Compound; Case; Theory; Remark; Thermochemical threshold energy at 0 K [eV]
GaI₂⁻ + I dissociation channel of electron attachment to an isolated GaI₃ molecule; -; ωB97M-V//ωB97X-D3(BJ); not checked against measurements; -0.54
gas-phase dissociative ionization e⁻ + Ta(OMe)2 → Ta(OMe)⁺ + OCH3 + 2 e⁻; -; ωB97M-V//ωB97X-D3(BJ); "not checked against measurements; a ground state's spin is unsure"; 12.07
TiI⁻ + Cl dissociation channel of electron attachment to an isolated TiClI molecule; -; ωB97M-V//ωB97X-D3(BJ); not checked against measurements; 3.69
O⁻ production by DEA to gas-phase NbO(NH₂)₂ with Nb(NH₂)₂ as the neutral fragment; -; r2SCAN-D4//ωB97X-D3(BJ); not checked against measurements; 6.42
e + ReF₃ → F + ReF₂+ + 2e (dissociative ionization, gas phase); -; r2SCAN-D4//ωB97X-D3(BJ); not checked against measurements; 13.86
GeH₂⁻ formation from gaseous GeH₂(NH₃) by electron-induced dipolar dissociation with loss of NH₃⁺; -; CCSD(T)//ωB97X-D3(BJ); not checked against measurements; 9.95
gas-phase dissociative ionization e⁻ + Ge(OMe) → Ge⁺ + OCH3 + 2 e⁻; -; CCSD(T)//ωB97X-D3(BJ); not checked against measurements; 11.50
B(NH₃) + H⁺ + 2e⁻ channel in the electron ionization of gas-phase BH(NH₃); -; B2GP-PLYP-D3(BJ)//ωB97X-D3(BJ); "not checked against measurements; a ground state's spin is unsure"; 17.12
gas-phase dissociative electron attachment e⁻ + HfCp(OMe)3 → Hf(OMe)3⁻ + Cp; -; ωB97M-V//ωB97X-D3(BJ); not checked against measurements; 3.89
gas-phase dissociative ionization e⁻ + Ni(OH)(acac) → Ni(acac) + OH⁺ + 2 e⁻; acac: acetylacetonato; ωB97M-V//ωB97X-D3(BJ); not checked against measurements; 16.51
the gas-phase dissociative electron attachment e⁻ + BClBr2 → BClBr⁻ + Br; -; PBE0-D3(BJ)//ωB97X-D3(BJ); not checked against measurements; 2.89
gas-phase dissociative ionization e⁻ + Mo(NtBu)(OH)2 → Mo(OH)2 + NtBu⁺ (rearranged) + 2 e⁻; -; PBE0-D3(BJ)//ωB97X-D3(BJ); "not checked against measurements; a ground state's spin is unsure"; 10.45
e + MoH₂F → H + MoHF+ + 2e (dissociative ionization, gas phase); -; CCSD(T)//ωB97X-D3(BJ); not checked against measurements; 11.15
the gas-phase dissociative ionization e⁻ + GeH(OH)2 → GeH(OH)⁺ + OH + 2 e⁻; -; CCSD(T)//ωB97X-D3(BJ); not checked against measurements; 11.85
gas-phase ion-pair formation e⁻ + SnCl4(py) → SnCl4⁻ + pyridine⁺ + e⁻; py: pyridine; B2GP-PLYP-D3(BJ)//ωB97X-D3(BJ); not checked against measurements; 7.41
gas-phase dissociative ionization e⁻ + SbMe2(NHMe) → SbMe(NHMe)⁺ + CH3 + 2 e⁻; -; B2GP-PLYP-D3(BJ)//ωB97X-D3(BJ); not checked against measurements; 8.85